With r2SCAN+U, we obtain for Sr2YMn3O8 in P4/mmm a bulk modulus of 144 GPa.
With r2SCAN+rVV10, we obtain for KLa2CuS4 in Cmcm a bulk modulus of 51 GPa.